Mn at the coincidence interface of Ir(111) with Si-terminated 3C-SiC(111), one solute atom per 0.77 nm², matched at 4:3 surface cells, rotated by 30°, SiC strained by 1.9% and 1.9% | DFT-PBEsol (remark: not checked against measurements; an idealized interface, with no sites tried inside the SiC) | impurity segregation energy from substitutional solution in bulk iridium, energetically most favourable site (negative if bound) -0.14 eV
amorphous phase of Zr3Al, amorphized by a melt-quench cycle | r2SCAN on PBEsol geometries (remark: a learned potential made the glass) | approximate relative weight of Zr states in the projected DOS at EF 97 % | approximate relative weight of Al states in the projected DOS at EF 3 %
N_O point defect close to the interface of amorphous Al2O3 on amorphous InGaZnO4, at a depth of 6.6 Å in amorphous InGaZnO4 from interface 2, with 2 Ga, 1 In and 1 Zn nearest neighbors | DFT-HSE06 (remark: one site in one model; its depth differs with its charge; this method missed its lab check) | Fermi contact coupling of 14N at the atom carrying the most spin, charge state +2 31.0 MHz
a-InZnO (In:Zn = 2:1), In atom (bonded to 5 O; 3.75 Å from the defect) at interstitial H (charge -1; as a hydroxyl; nearest metals In at 2.4 Å, In at 2.7 Å, In at 2.7 Å, In at 3.3 Å and In at 3.4 Å) | DFT-r2SCAN (remark: not checked against measurements; a learned potential made the glass; it may ionize in a larger cell; metals trap two of the electrons, and in HSE06 such forms are almost never as stable as charge +1; without the cell's charged background, about 0.2 eV higher per unit of positive charge; with the core hole its sign may differ) | In 1s BE shift (initial state only) vs. mean In BE of the defect-free film 0.09 eV | defect-induced initial-state shift in the In 1s binding energy of the same atom 0.18 eV
RuAl (space group #221), vacancy-mediated W diffusion, starting from an W_Ru–V_Ru pair, whose minimum-energy arrangement puts W on the Al sublattice | optB86b-vdW on r2SCAN geometries (remark: the same calculation in r2SCAN missed its lab check; an upper bound) | extrinsic diffusion activation energy (fixed vacancy concentration) 1.91 eV
diamond cubic Si (space group Fd-3m), Sb on Si's site next to interstitial F, net spin 0 μB at charge +2 and 1 μB at charge +1 | DFT-r2SCAN (remark: one charge is never the lowest (negative U); the pair isn't bound at some charges; such energies were too low in their lab check) | vertical photoionization energy for electron emission from charge state +1 0.41 eV | vertical luminescence energy for valence-band hole capture, initial defect charge +1 0.36 eV
HfSiO4 (space group #141), W atom occupying a Si lattice site | DFT-r2SCAN | Bader charge of the W atom in charge state +2 3.00 e | Bader charge of the W atom in charge state +1 2.64 e | Bader charge of the W atom in charge state 0 2.29 e | Bader charge of the W atom in charge state -1 1.88 e | Bader charge of the W atom in charge state -3 1.55 e | Bader charge of the W atom in charge state -4 1.26 e
amorphous 1:1:2 indium-gallium-zinc oxide, O atom (neighbours Ga at 1.82 Å (which has 4 O), Zn at 1.95 Å (4 O), In at 2.11 Å (5 O)), non-defective cell, melt-quench realization 5, spectrum broadened by 1 eV, photon energies calibrated using the experimental ZnO peak | LAK with a full core hole on r2SCAN geometries (remark: not checked against measurements; a learned potential made the glass) | cross section at the 1st of 3 maxima in the O K-edge NEXAFS spectrum 0.94 Mb | oxygen K-edge photoabsorption cross section at peak 2 of 3 0.88 Mb | O K-edge absorption cross section at the 3rd of 3 peaks 0.38 Mb